TiV2 in P63/mmc by PET-OMAD-S (machine-learned potential) => shear modulus (Hill average) 25.71 GPa, Young's modulus (Hill average) 72.79 GPa, elastic constant C11 190.5 GPa, elastic constant C12 114.7 GPa, elastic constant C13 122.1 GPa, elastic constant C33 197.4 GPa
ZrTaCo₃Ni in #160 by PET-OMat-S (machine-learned potential) => shear modulus (Hill average) 88.10 GPa, Young's modulus (Hill average) 228.7 GPa, highest zone-centre vibration of the computed cell 342.8 cm⁻¹, energy of mixing from ZrTaCo4 and ZrTaNi4 in the F-43m structure -2.578 meV/atom, Poisson's ratio (Hill average) 0.298, longitudinal speed of sound in a polycrystal 5.365 km/s
Ti₂V₆C₄AsP₃ in #8 by PET-OMat-S (machine-learned potential) => shear modulus (Hill average) 122.0 GPa, Young's modulus (Hill average) 303.6 GPa, highest zone-centre vibration of the computed cell 645.8 cm⁻¹, energy of mixing from TiV3C2P2 and TiV3C2As2 in the P3m1 structure 5.005 meV/atom, Poisson's ratio (Hill average) 0.244, longitudinal speed of sound in a polycrystal 8.113 km/s
WS₂O in #67 by PBEsol => shear modulus (Hill average) 25.26 GPa, Young's modulus (Hill average) 62.10 GPa, Poisson's ratio (Hill average) 0.229, longitudinal speed of sound in a polycrystal 3.867 km/s, transverse speed of sound in a polycrystal 2.291 km/s, elastic Debye temperature 266.5 K